Simulation summary

formula	symmetry	theory	result	measured
Mg2CuAuBi2	Pm	r2SCAN meta-GGA	states at the Fermi level per eV per atom of its element (Cu 3d) 0.054; states at the Fermi level per eV per atom of its element (Au 5d) 0.043; states at the Fermi level per eV per atom of its element (Bi 6s) 0.019; states at the Fermi level per eV per atom of its element (Bi 6p) 0.18	-
La₃Ni₂Rh₂Ge₄	Immm, orthorhombic	r2SCAN meta-GGA	plasma frequency 3.47 eV; rms Fermi velocity 3.82 ×10⁵ m/s; resistivity times mean free path 16.4 ×10⁻¹⁶ Ω m²; lowest plasma frequency 2.23 eV; highest plasma frequency 4.00 eV; resistivity times mean free path along best axis 12.5 ×10⁻¹⁶ Ω m²	-
BaNiTiS₃	Cmcm, orthorhombic	r2SCAN meta-GGA	shear modulus 45.7 GPa; Young's modulus 114 GPa; Poisson ratio 0.25; density 4.84 g/cm³; hydrostatic bulk modulus 75.8 GPa; universal anisotropy index 0.33	-
KCdZnF6	P312	r2SCAN meta-GGA	nearest neighbours (Zn–F) 1.95 Å; nearest neighbours (Cd–F) 2.20 Å; nearest neighbours (K–F) 2.68 Å	-
CsCl-type thallous chloride	-	r²SCAN+rVV10	formation energy -1.21 eV per atom	formation enthalpy = -48.6 kcal/mol (298 K)
LaNiPtAl	R3m, rhombohedral	r2SCAN meta-GGA	volume 19.9 Å³ per atom	-
Y6RhO12	R-3	r2SCAN meta-GGA	bulk modulus 153 GPa	-
Ba4InGe3	Pmm2	r2SCAN meta-GGA	log moment slope with log volume -1.42; hydrostatic bulk modulus 30.0 GPa	-